## HfK2Li2Te4 (space group C2/m)
HSE06 results
incompressibility: 25 GPa

## Co4TaZr3 (space group Pmmm)
MACE-MPA-0 (machine-learned potential) results
incompressibility: 132 GPa

## Zr3Fe2Rh (space group P4/mmm)
SevenNet-l3i5 (machine-learned potential) results
incompressibility: 160 GPa

## CuGaMg2Se4 (space group Aem2)
PET-MAD-S 1.6 (machine-learned potential) results
incompressibility: 54 GPa

## ordered PbS0.5Se0.5 (space group R3m)
LDA results
incompressibility: 59 GPa

## CI2La2 (space group P-3m1)
BEEF-vdW results
incompressibility: 23 GPa

## ReFe (space group Pmma)
PET-OMat-S (machine-learned potential) results
incompressibility: 272 GPa

## B2O6PbZr (space group R-3)
r2SCAN results
incompressibility: 114 GPa

## Cu2HgSe2Te2Ti (space group C2)
MACE-MPA-0 (machine-learned potential) results
incompressibility: 43 GPa

## CaS3Sn (space group Pm-3m), at a pressure of 12 GPa
PBEsol results
incompressibility: 115 GPa

## 1T-S2Ta
BEEF-vdW results
incompressibility: 32 GPa

## AlMg2Pd (space group P63/mmc)
r2SCAN results
incompressibility: 81 GPa